Computed values

Crystal, Symmetry, Case, Theory, Ionization potential [eV]
ScAlO3, C2/m, "(100) surface, 12.5 Å film", r²SCAN, 6.77